Calculated properties

When thermal ALD of NiAl on its own Al-terminated (100) surface, Ni(CH2CHCH2)Cp then AlCl₃ then H₂ (doses: 10 Pa for 2 s then 100 Pa for 10 s then 100 Pa for 10 s, with 5 s purges) is calculated with a mean-field microkinetic model on optB88-vdW//rev-vdW-DF2 (worse than guessing on published processes) (remark: this model missed its lab check; growth from the precursor alone may be false; the precursor already loosens a ligand as it lands; the model has no sink for the precursor's carbon, so any that stays limits growth; no growth of NiAl, with solid C favoured; that may be false, as this functional puts deposition too far uphill), the net Al GPC at 100 °C is 0.00 atoms/nm², the net Ni GPC at 100 °C is 0.00 atoms/nm², the net Al GPC at 200 °C is 0.00 atoms/nm², the net Ni GPC at 200 °C is 0.00 atoms/nm², the net Al GPC at 300 °C is 0.026 atoms/nm² and the net Ni GPC at 300 °C is 0.042 atoms/nm².
We ran a mean-field microkinetic model on optB88-vdW//rev-vdW-DF2 (worse than guessing on published processes) on thermal ALD of RuAl on Al-terminated RuAl(100) from RuCl4, then Al(CH3)2Cl, then H2 (doses: 10 Pa for 2 s then 100 Pa for 10 s then 100 Pa for 10 s, with 5 s purges) (remark: this model missed its lab check; growth from the precursor alone may be false; saturation is unsure, as dense layers rebuild the surface; unlimited, CVD-like growth from an endless supply of gas, off the film's composition, with solid C favoured) and found that its net Al GPC at 400 °C is 9.5 atoms/nm² and its net Ru GPC at 400 °C is 4.8 atoms/nm².